Calculations on an N atom (bonded to 3 C; one of 2 alike) of intact adsorbed 1,3-dimethylimidazol-2-ylidene on Ru(0001) fully covered with fcc-site H (at a coverage of 0.99/nm²) with r2SCAN+rVV10 (remark: at best metastable, as a reacted form is lower) yield a minimum bond distance r_min(N–C) of 1.38 Å, a longest N–C bond length of 1.45 Å and a perpendicular height above the outermost heavy atom of the adsorbate-free substrate of 3.6 Å.
With rev-vdW-DF2, we obtain for the reaction Ti(C2H5)Cl3* + H* → TiCl3* + C2H6* on Al-terminated Al3Ti(110) (remark: this method puts whole depositions too far uphill) a reaction energy at infinite separation of the adsorbed species of -0.17 eV.
With LAK on r2SCAN geometries, we obtain for an O atom (bonded to 2 In, 1 Ga and 1 Zn at 1.89 to 2.43 Å) in a-InGaZnO4 (cooling rate 3 K/ps) (non-defective cell, melt-quench realization 5) (remark: such values missed their lab check; a learned potential made the glass) a ¹⁷O quadrupolar coupling constant C_Q of 2.95 MHz.
Calculations on zinc- and silicon-codoped wurtzite AlN, with 16.7% and 16.7% of cation sites occupied, respectively (fully relaxed, single Al32Zn8Si8N48 SQS, single domain) with DFT (r2SCAN) (remark: the same calculation in r2SCAN+rVV10 missed its lab check) yield a 33 component of the piezoelectric strain tensor d of 3.9 pm/V, a 31 component of the piezoelectric strain tensor d of -1.7 pm/V, a 15 component of the piezoelectric strain tensor d of -2.6 pm/V and a substrate-clamped piezoelectric response d33,f along c of 2.95 pm/V.